First-principles data

Me-amd/Ru(10-15) adlayer system, 1.69 nm² cell, Me-amd: N,N'-dimethylacetamidinate; r2SCAN+rVV10//rev-vdW-DF2 (remark: not checked against measurements; a forced packing, past saturation); mean formation energy per adsorbate (4.7 per nm², against CH4(g), NH3(g) and H2(g)) 4.08 eV